RbLiY2O4 [R-3m] was studied in r²SCAN, where its D$_{calc}$ equals 4.76 g/cc and its cohesive energy equals 5.74 eV/atom.
trigonal V$_{8}$Al$_{4}$C$_{3}$N [P$\bar{3}$m1, No. 164] was studied in r²SCAN, where its D$_{calc}$ equals 5.00 g/cc, its decomposition energy ΔE$_{d}$ (compound minus competing phases) equals 9 meV/atom, its cohesive energy equals 5.63 eV/atom and its Fermi-level density of states equals 0.58 per eV per atom.
orthorhombic LaNiGa$_{2}$ [Cmcm, No. 63] was studied in r²SCAN, where its D$_{calc}$ equals 7.08 g/cc, its decomposition energy ΔE$_{d}$ (compound minus competing phases) equals 8 meV/atom, its cohesive energy equals 4.23 eV/atom and its Fermi-level density of states equals 0.76 per eV per atom.
monoclinic YMoC [C2/m, No. 12] was studied in r²SCAN, where its D$_{calc}$ equals 6.35 g/cc, its decomposition energy ΔE$_{d}$ (compound minus competing phases) equals 134 meV/atom, its cohesive energy equals 6.02 eV/atom and its Fermi-level density of states equals 0.66 per eV per atom.
hexagonal Ni$_{2}$AsTe$_{2}$ [P6$_{3}$mc, No. 186] was studied in r²SCAN, where its D$_{calc}$ equals 7.29 g/cc, its decomposition energy ΔE$_{d}$ (compound minus competing phases) equals 44 meV/atom, its cohesive energy equals 3.54 eV/atom and its Fermi-level density of states equals 0.58 per eV per atom.
Within r2SCAN+rVV10, Sr4Bi2O [I4/mmm] is found to have a D$_{calc}$ of 5.97 g/cc, a decomposition energy ΔE$_{d}$ (compound minus competing phases) of -72 meV/atom and a cohesive energy of 3.98 eV/atom.
inverse perovskite Ba$_{3}$GeO [Pnma, No. 62] was studied in r2SCAN+rVV10, where its D$_{calc}$ equals 5.45 g/cc, its decomposition energy ΔE$_{d}$ (compound minus competing phases) equals -34 meV/atom and its cohesive energy equals 4.28 eV/atom.
Within PBE, tetragonal BaRhGe$_{3}$ [I4mm, No. 107] is found to have a D$_{calc}$ of 7.03 g/cc, a decomposition energy ΔE$_{d}$ (compound minus competing phases) of -29 meV/atom, a cohesive energy of 4.34 eV/atom and a Fermi-level density of states of 0.38 per eV per atom.